First-principles data

r2SCAN gives Mg diffusion in bulk Rh (remark: this method missed its lab check) an E$_{m}$ of the Mg–vacancy complex on Rh sites of 1.85 eV.
RPBE gives migration of magnesium in the plane of the coincidence interface between Rh(111) and the Ti-terminated (111) face of TiN (near-coincidence 16:13 cell, rotated through 13.9°, TiN layer under -0.4% and -0.4% in-plane strain) (remark: the same calculation in r2SCAN missed its lab check; an idealized interface; metastable, as the host can rebuild around the defect) a Mg–V pair migration energy along [$\bar{1}$01] (Rh sites) of 1.66 eV and a Mg–V pair migration energy along [1$\bar{2}$1] (Rh sites) of 1.66 eV.